DFT results

- La2Ru2Ga2C (C2/m): DFT-r2SCAN K_0 79 GPa
- Rb2NpPu2Se6 (C2/m): r²SCAN+rVV10 effective hole mass parallel to a 10 mₑ, m*_h,b 15 mₑ